Within DFT-r2SCAN, H interstitial in amorphous In-Ti-O (In:Ti = 5:1) (total charge -1, H lying 2.25 Å from the closest O and forming bonds of 1.79, 1.93 and 2.16 Å to In) (remark: a learned potential made the glass; this method's wavenumbers just missed their lab check) is found to have a highest harmonic wavenumber of H of 1788 cm-1 and a Bader charge of H of -0.47 e.